First-principles data

scission of AlH(CH3)2Cl* into Al(CH3)2Cl* and H* on γ-TiAl(110) terminated by Al
functional: harmonic transition-state theory on r²SCAN+rVV10//rev-vdW-DF2
remark: the same calculation in rev-vdW-DF2 missed its lab check on barriers; a bond is so stretched that an adsorbate may be little more than its pieces; the saddle has no imaginary mode on a rigid slab; the slab's lower magnetic state isn't used
log10 of the forward rate constant in s⁻¹ (200 °C): 12.0
log10 of the forward rate constant in s⁻¹ (300 °C): 12.0
log10 of the forward rate constant in s⁻¹ (400 °C): 12.1

Mo(HCl)(NH2)Cl2* → Mo(NH2)Cl2* + HCl* on the Mo/N-terminated β-Mo2N(001) surface
functional: rev-vdW-DF2
remark: this method puts whole depositions too far uphill
reaction energy (each species adsorbed separately): 0.08 eV

dissociative attachment process e + B(CF3)Cl2 → Cl⁻ + B(CF3)Cl in the gas phase
functional: PBE0-D3(BJ)//ωB97X-D3(BJ)
remark: not checked against measurements
thermochemical threshold energy at 0 K: 1.65 eV

pair of neutral S and Y atoms in vacuum, lowest electronic state found, relative to the separate atoms
functional: scalar-relativistic CCSD(T)
remark: not checked against measurements
interaction energy (2 Å apart): -3.954 eV

α-cristobalite SiO2(101) with 2.4 OSiMe3 and 2.4 OH per nm², recoil ejection of CH3 from the surface, kick along the outward normal to the group CH3 as a whole, which has 1 C-Si bond to the surface and whose C lies 1.00 Å below the highest atom, 1.63 nm² cell at 0 K, one trajectory after a recoil of 5.055 eV
functional: r²SCAN molecular dynamics
gain in potential energy (at 6.68 fs): 0.89 eV
gain in potential energy (at 14.52 fs): 2.09 eV
gain in potential energy (at 24.44 fs): 3.09 eV
gain in potential energy (at 39.26 fs): 3.80 eV
gain in potential energy (at 58.76 fs): 4.01 eV
gain in potential energy (at 82.76 fs): 4.19 eV

a-InGaZnO4 (low density, 5.53 g/cc), O atom (neighbours Ga at 1.85 Å (which has 4 O), In at 2.08 Å (5 O), In at 2.19 Å (4 O); 3.0 Å from the defect) at an O vacancy holding one H (charge 0; as H on metal; the missing O was bonded to 2 In and 1 Ga; nearest metals In at 1.9 Å, Ga at 2.0 Å, In at 2.2 Å, Zn at 3.9 Å and Zn at 3.9 Å)
functional: r²SCAN
remark: a learned potential made the glass; this form is never the stable one in HSE06
net s spin on the atom (in its PAW sphere): 0.007 electrons
net p spin on the atom (in its PAW sphere): 0.049 electrons

pristine anatase TiO2(101), ordered monolayer of the phosphonic acid C12H27O3P (R-PO(OH)2 → RPO3H* + H*, R = dodecyl, H* on a surface anion), 3.45 molecules per nm², 2 per cell
functional: optB88-vdW on rev-vdW-DF2 geometries
remark: this kind of calculation missed its lab check; such changes were mostly too negative
change in work function on coating (the step in the vacuum level, with no band bending): -1.34 eV

aluminum(III) oxide (Al2O3) (space group #167), corundum-type structure, in biaxial tension in (10-10), equal strains in the plane, free along its normal
functional: r²SCAN
remark: past the first instability in r2SCAN; on a coarse k-mesh that may miss the band edges
band gap (at r2SCAN's highest stress): 4.56 eV

V_Cu at the fcc Cu(210) surface, ideal cut
functional: RPBE
remark: not checked against measurements; this ideal face wouldn't be stable in equilibrium
formation energy (against the bulk): 0.03 eV

amorphous indium gallium zinc oxide with an atomic ratio of In:Ga:Zn = 1:3:2, O atom (bonded to 1 Ga and 2 Zn; 2.99 Å from the defect) at an O vacancy holding one H (charge +1; as H on metal; the missing O was bonded to 2 Ga and 1 Zn; nearest metals Ga at 1.9 Å, Zn at 1.9 Å, Ga at 2.4 Å, Ga at 3.7 Å and Zn at 3.9 Å)
functional: r²SCAN
remark: not checked against measurements; a learned potential made the glass; without the cell's charged background, about 0.2 eV higher per unit of positive charge; with the core hole its sign may differ
initial-state O 1s binding-energy shift (relative to its element's mean in the defect-free film): -0.50 eV
initial-state O 1s binding-energy shift (relative to the same atom without the defect): 0.21 eV

the aqueous cleavage of the Sn-O bond of Sn(OH)3-OSn(OH)3 (a cluster model of SnO2) by F⁻, 6 further explicit waters, etchant at 1 mol/L, a path on which the metal first binds the new group
functional: ωB97M-V/SMD//B3LYP-D4
remark: this method missed its lab check; no saddle was found, so a constrained structure stands in for it; includes the metal's uptake of water; the metal may hold too few waters; forms with a further bridge, which can be much lower, were left out
electronic energy of the third transition state relative to the separated reactants (Sn-O breaks): -138.5 kJ/mol

amorphous indium gallium oxide with an atomic In:Ga ratio of 3:1, O atom (bonded to 2 In and 1 Ga; to 3 In and 1 Ga without the defect; 2.47 Å from the defect) at an O vacancy (charge +2; the missing O was bonded to 2 In and 1 Ga; nearest metals In at 2.1 Å, Ga at 2.4 Å, In at 2.8 Å, In at 3.1 Å and In at 3.5 Å)
functional: LAK on r²SCAN geometries
remark: such values missed their lab check; a learned potential made the glass; includes a lasting rearrangement of the glass
quadrupole coupling C_Q of ¹⁷O: 5.07 MHz

gas-phase dissociative electron attachment e⁻ + Ga(acac) → Ga + acac⁻, acac: acetylacetonato
functional: r²SCAN-D4//ωB97X-D3(BJ)
remark: not checked against measurements
thermochemical threshold energy at 0 K: 1.62 eV

4H-carborundum (space group #186), H–H complex (H_i–H_i), 4H polytype, charge -1, spin 1/2, about C1 symmetry, nucleus: Si with 1 H at 1.81 Å and 4 C at 1.89 to 1.94 Å, 3.88 Å from the atom with the most spin
functional: DD-PBE0 on HSE06 geometries
remark: this charge is never the stable one
net spin on the atom (in its Voronoi cell): 0.026 electrons

amorphous Si3N4 with 4.3 NH2 and 4.3 NH per nm², reaction N-H* + MoCl5 → N-MoCl4* + HCl at a full inhibitor layer of butylamine (bound by BuNH2 → C4H11N*; 1.7 per nm²), 1.16 nm² cell, gas at 10 Pa
functional: transition-state theory on r²SCAN+rVV10
remark: not checked against measurements; an unconfirmed saddle; its edge-sharing tetrahedra may be unusually reactive; one patch of a glass that a learned potential made; the separated products may be too high; the slab has a lower form; with estimated vibrations
log10 of the net rate per site in s⁻¹, ignoring competing reactions (250 °C): 4.1
log10 of the net rate per site in s⁻¹, ignoring competing reactions (400 °C): 4.1
log10 of the net rate per site in s⁻¹, ignoring competing reactions (550 °C): 4.0

amorphous Ga-Zn oxide (Ga:Zn = 1:2), Ga atom (bonded to 4 O at 1.82 to 1.89 Å), defect-free, quenched sample 1
functional: r²SCAN
remark: such values missed their lab check; a learned potential made the glass
quadrupole coupling C_Q of ⁷¹Ga: 20.9 MHz
field-gradient asymmetry η: 0.48

magnesium monoxide (MgO) (space group #225), in shear on (110) along [001], other stresses relaxed
functional: r²SCAN
remark: not checked against measurements; approximate; only a few wavevectors were tested
true stress at the first instability (an elastic one): 44.2 GPa
engineering shear strain at the first instability: 31.0 %

Co(iPr-amd)2 adsorbed on Co/Si-terminated CoSi(100), iPr-amd: N,N'-diisopropylacetamidinate
functional: rev-vdW-DF2
remark: close to its periodic image, so may depend on the cell's size
shortest bond from adsorbate Co to surface Si: 2.24 Å
shortest bond from adsorbate Co to surface Co: 2.49 Å
shortest bond from adsorbate N to surface Si: 1.88 Å
shortest bond from adsorbate N to surface Co: 1.99 Å
longest C-C bond length within the adsorbate: 1.54 Å
longest C-N bond length within the adsorbate: 1.51 Å

wurtzite zinc monoxide (space group #186), vacancy–F complex (V_Zn–F_O), charge 0, spin 1/2, about C1 symmetry, nucleus: Zn with 4 O at 1.94 to 2.00 Å, 2.0 Å from the atom with the most spin, the higher in isotropic coupling's size of 2 such
functional: PBEsol on HSE06 geometries
remark: the isotropic part lacks core polarization
isotropic ⁶⁷Zn hyperfine coupling a: -13.7 MHz
axial ⁶⁷Zn hyperfine coupling b (A∥ = a + 2b): -2.11 MHz

Rh (space group Fm-3m), Al on Rh's site
functional: PBEsol + defect scattering theory
residual resistivity in the dilute limit: 3.17 μΩ cm per at.%

the gas-phase reaction Zn(OEt)2 + NH3 → Zn(NH2)(OEt) + EtOH
functional: transition-state theory on ωB97M(2)//PBE0-D3(BJ)
remark: not checked against measurements; the saddle lies below the separated products; the reactants first form a complex; the barrier from the reactants' complex may be much higher
log10 of the rate per molecule in s⁻¹ under 100 Pa of the co-reactant (200 °C): 2.4
log10 of the rate per molecule in s⁻¹ under 100 Pa of the co-reactant (300 °C): 2.4
log10 of the rate per molecule in s⁻¹ under 100 Pa of the co-reactant (400 °C): 2.4

amorphous In-Ga-Zn oxide (In:Ga:Zn = 2:1:1), O atom (bonded to 2 In, 1 Ga and 1 Zn; 2.89 Å from the defect) at an O vacancy holding one H (charge -1; as H on metal; the missing O was bonded to 1 In and 2 Ga; nearest metals Ga at 1.8 Å, In at 2.1 Å, Ga at 2.7 Å, In at 3.2 Å and Zn at 3.3 Å)
functional: r²SCAN
remark: such values missed their lab check; a learned potential made the glass; it may ionize in a larger cell; metals trap two of the electrons, and in HSE06 such forms are almost never as stable as charge +1; includes a lasting rearrangement of the glass
quadrupole coupling C_Q of ¹⁷O: -2.27 MHz
field-gradient asymmetry η: 0.18

reactant complex of the gas-phase reaction Ru(C2H5)Cp(CO) + Si(OOH)(OSiH3)3 → RuH(OOSi(OSiH3)3)(C2H5)Cp(CO), singlet; second reactant: a molecular model of a hydroperoxide; surface modeled: silica
functional: ωB97M-V//ωB97X-D3(BJ)
remark: not checked against measurements
enthalpy at 298 K relative to the separated reactants: -48.5 kJ/mol

one fluorine atom introduced into the amorphous TaN structure, mean over cells, no tunneling
functional: PBEsol + harmonic transition-state theory on rescaled r²SCAN geometries and vibrations
remark: not checked against measurements; an unconverged hop may be higher; leaves out a cell with no converged saddle; for H in metallic glasses such barriers are mostly above the measured ones; a learned potential made the glass; may be off by several orders of magnitude
log10 of the diffusivity in m²/s (25 °C): -52.9
log10 of the diffusivity in m²/s (100 °C): -43.6
log10 of the diffusivity in m²/s (400 °C): -27.1